Computed values

| compound | case | method | remark | Cl height above the topmost atoms of the clean surface [Å] | shortest Cl–Co distance [Å] | shortest Cl–Si distance [Å] | Bader effective charge of Cl [e] |
|---|---|---|---|---|---|---|---|
| transition state for Cl diffusion into Co/Si-terminated CoSi(100) | 1.3 Cl atoms/nm², between its most stable site on the surface and that 2.15 to 4.3 Å deep | rev-vdW-DF2 | the saddle leads to a state with a displaced host atom | -3.51 | 2.00 | 2.08 | -1.00 |